Simulation summary

Within DFT-HSE06, a Ru substitutional on Mg in magnesium aluminum oxide spinel is found to have a distance from the Ru atom to its nearest neighbour, O (charge +3) of 1.81 Å, a displacement of the Ru atom from the lattice site (charge +3) of 0.01 Å, a distance from the Ru atom to its nearest neighbour, O (charge +2) of 1.87 Å, a displacement of the Ru atom from the lattice site (charge +2) of 0.01 Å, a distance from the Ru atom to its nearest neighbour, O (charge +1) of 2.00 Å and a displacement of the Ru atom from the lattice site (charge +1) of 0.00 Å. Within DD-RSH-CAM, an interstitial Ru atom in cubic dysprosia is found to have a distance from the Ru atom to its nearest neighbour, O (charge 0) of 2.38 Å and a distance from the Ru atom to its nearest neighbour, O (charge -2) of 1.99 Å. Within DD-RSH-CAM, Ru on La's site in rhombohedral LaAlO3 in R-3c is found to have a distance from the Ru atom to its nearest neighbour, O (charge -1) of 1.98 Å, a displacement of the Ru atom from the lattice site (charge -1) of 0.99 Å, a distance from the Ru atom to its nearest neighbour, O (charge -2) of 2.57 Å, a displacement of the Ru atom from the lattice site (charge -2) of 0.02 Å, a distance from the Ru atom to its nearest neighbour, O (charge -3) of 2.11 Å and a displacement of the Ru atom from the lattice site (charge -3) of 1.65 Å.